DFT results

GGA-PBEsol predicts that CoPt2Cu2 (space group R3m) has an incompressibility of 225 GPa.

GGA-PBEsol predicts that Sc₁₀Ag₈SnSi (space group I4/mmm) has a volume per atom of 19 Å^3/atom.